AlCp adsorbed on Al-terminated γ-TiAl(110) by optB88-vdW//rev-vdW-DF2 (remark: the same calculation in rev-vdW-DF2 missed its lab check on binding energies) -> adsorption Gibbs free energy ΔG_ads(T, p) at T = 200 °C and p = 10 Pa, harmonic approximation -0.73 eV, adsorption Gibbs free energy ΔG_ads(T, p) at T = 300 °C and p = 10 Pa, harmonic approximation -0.49 eV, adsorption Gibbs free energy ΔG_ads(T, p) at T = 400 °C and p = 10 Pa, harmonic approximation -0.25 eV
a-SiOCN containing 11 at.% H (Si40O40N18C10H14 cell), reaction Si-C + H2 → Si-H + H-C of one molecule with one Si-C bond, at one 1.98 Å bond picked for a low product, with the attacked Si bonded to 3 O and 1 C, and the leaving C to 2 H and 2 Si at angles of 101°, 102° and 140° to the bond, with the molecule beside it, before it reacts by r²SCAN+rVV10 (remark: the glass is a bond-switching model) -> attacked-Si Bader charge 3.09 e, net atomic charge of the leaving C from Bader analysis -1.31 e, AIM charge on the attacking hydrogen atom from the reactant molecule 0.01 e, Bader charge on the transferred H atom -0.01 e